Simulation summary

Formula	Space group	Case	Functional	Remark	Result
anatase (TiO₂)	-	germanium atom occupying a titanium lattice site, N↑ − N↓ equivalent to 1 μB at q = +1 and 0 μB at q = 0	DD-r2SCAN	such values missed their lab check	vertical emission energy if radiative (electron capture at charge +1) 1.63 eV
hydroxylated α-Al₂O₃(0001) surface with 15.3 bridging OH groups per nm²	-	adsorbed product of the step Fe(CO)5 → Fe(CO)4* + CO, surface coverage 0.73 nm⁻²	r2SCAN on r2SCAN+rVV10 geometries	the product may have lower forms	shift of the vacuum level by the adsorbate (relative to the adsorbate-free surface) 1.05 eV
adsorbed platinum cluster of 2 atoms on single-layer MoTe₂	-	lowest-energy structure found, unreacted with the surface	HSE06+D3(BJ)//r2SCAN+rVV10	the same calculation in r2SCAN+rVV10 missed its lab check	binding energy per atom against isolated adatoms (positive if bound) -0.02 eV; energy to detach one atom as an isolated adatom -0.04 eV; binding energy per atom against free atoms (positive if bound) 3.61 eV
monoclinic HfO2	P21/c	Sn on Hf's site next to interstitial N, charge 0, spin 1/2, about C1 symmetry	PBEsol on HSE06 geometries	-	net spin on all the Hf atoms 0.04 electrons; net spin on all the N atoms 0.49 electrons; net spin on all the O atoms 0.47 electrons; net spin on all the Sn atoms 0.00 electrons
interstitial O near the interface of Al2O3 on cation-terminated In0.5Ga0.5As(001)	-	0.7 Å into the In0.5Ga0.5As from interface 2, the lower cation-terminated (001) face of In0.5Ga0.5As against Al2O3, bonded to 1 Al + 1 Ga + 1 In at charge 0, bonded to 1 Al + 1 Ga at charge -2, Fermi level at the VBM of In0.5Ga0.5As, against O2 molecules	HISS	one site in one model; the defect moves or rebonds away from this site; not checked against measurements	formation energy (charge 0) -1.50 eV; formation energy (charge -1) 0.00 eV
an extra In atom in amorphous CaMgSi2O6	-	charge +2, mean over cells' lowest sites	DFT (r2SCAN)	this method missed its lab check; a learned potential made the glass	distance from In to its nearest atom 2.14 Å
amorphous InGaZnO4	-	O atom (bonded to 1 In, 1 Ga and 1 Zn; 2.45 Å from the defect) at an O vacancy holding one H (charge -1; as H on metal; the missing O was bonded to 2 In, 1 Ga and 1 Zn; nearest metals In at 1.8 Å, Zn at 1.9 Å, Ga at 2.3 Å, In at 2.6 Å and Zn at 3.0 Å)	DFT (r2SCAN)	not checked against measurements; a learned potential made the glass; it may ionize in a larger cell; metals trap two of the electrons, and in HSE06 such forms are almost never as stable as charge +1; without the cell's charged background, about 0.2 eV higher per unit of positive charge; with the core hole its sign may differ	initial-state O 1s binding-energy shift (relative to its element's mean in the defect-free film) -0.73 eV; initial-state O 1s binding-energy shift (relative to the same atom without the defect) -0.13 eV
a shorted capacitor of polar (Pca21) Hf0.5Zr0.5O2 (001) between NiO2-ended LaNiO3(001) electrodes	-	8 cation planes thick, ordered alloy, cubic perovskite LaNiO3 strained to fit the film, abrupt single-domain model, polarization counted from cubic fluorite	PBEsol in Quantum ESPRESSO on r2SCAN+rVV10 geometries	the same calculation in HSE06 missed its lab check; the electrode is strained by up to 6.2%; an electrode reconstructed; a band edge is near the Fermi level in r2SCAN+rVV10, so carriers may spill into the film	electron barrier (interface that the polarization points away from) 3.91 eV; electron barrier (interface that the polarization points toward) 3.89 eV; hole barrier (interface that the polarization points away from) 0.15 eV; hole barrier (interface that the polarization points toward) 0.16 eV